DFT results

At the r2SCAN+rVV10 level, the polar Pca2₁ phase of HfO2 with 6.25 cat.% Al and 6.25 cat.% Nb ((001) film at -2% biaxial strain, one quasi-random Hf28Al2Nb2O64 cell, lowest unconstrained path found for polarization reversal in 32 formula units) shows a cell volume per cation at the saddle point of 31.88 Å³ and a theoretical energy gap (at the transition state) of 3.56 eV.